Simulation summary

Task: estimate the r2SCAN result for Hf5Sb9 (space group P4/n).
Answer: volume per atom 24.1 A^3/atom